{"formula": "RuSi", "sg": "Pm-3m", "case": "Pd migration by the interstitial mechanism", "xc": "r2SCAN meta-GGA", "q_Bader(Pd) at the transition state [e]": -1.08, "μ(Pd) at the transition state [Bohr magnetons]": 0, "transition-state relaxation volume [Å^3]": 28.6, "closest Pd-Si contact in the saddle-point configuration [angstrom]": 2.08, "closest Pd-Ru contact in the saddle-point configuration [angstrom]": 2.35}